r²SCAN ΔSCF gives an aluminum–arsenic divacancy in cubic aluminum arsenide (charge 0, atom: Al with 3 As at 2.39 to 2.41 Å, 3.0 Å from the defect) (remark: such values missed their lab check, which had only other elements; one k-point can split like atoms by about 0.3 eV) an initial-state part of the Al 2p shift (relative to the perfect crystal) of 0.76 eV.